First-principles data

| formula | symmetry | system | functional | remark | a_iso(¹⁴N) [MHz] | ¹⁴N anisotropic hyperfine constant b (A∥ = a + 2b) [MHz] | spin density integrated over the atom's Voronoi cell [electrons] | integrated s spin density inside the atomic PAW sphere [electrons] | PAW-sphere p spin population of the atom [electrons] |
|---|---|---|---|---|---|---|---|---|---|
| wurtzite AlN | P63mc | Sr on Al's site, charge +2, spin 3/2, about Cs symmetry, nucleus: N with 4 Al at 1.85 to 1.91 Å, 2.78 Å from the atom with the most spin, mean of 2 alike | hybrid DFT (HSE06) | the ground state is unsure | 1.37 | 1.13 | 0.059 | 0.002 | 0.044 |